DFT results

Mo9Ge (P-1, no. 2) by DFT-r2SCAN → density 10.04 g/cm³, energy above competing phases 55 meV/atom, cohesive energy 5.46 eV/atom, states at Fermi level 0.49 per eV per atom
Sr6Nb4O15 (C2/c, no. 15) by DFT-r2SCAN → formation energy -3.11 eV per atom
Sb2O3 (diantimony trioxide) (Fd-3m, no. 227) by r2SCAN+rVV10 → formation energy -1.45 eV per atom; vs measured: formation enthalpy = -1400 kJ/mol for Sb4O6 (senarmontite, 298 K)
Mo3B (P42/n) by DFT-r2SCAN → formation energy -0.17 eV per atom